Calculated properties

crystal, theory, remark, distance to the nearest S atom (at the easiest hop's saddle) [Å], height above the clean surface's outermost atom (at the easiest hop's saddle) [Å], Bader charge (at the easiest hop's saddle) [e], magnitude of its Hirshfeld spin moment (at the easiest hop's saddle) [μB]
single Al atom adsorbed on monolayer 1T-ZrS2, r2SCAN+rVV10, may depend on the cell and k-mesh, 2.52, 1.73, 0.97, 0.00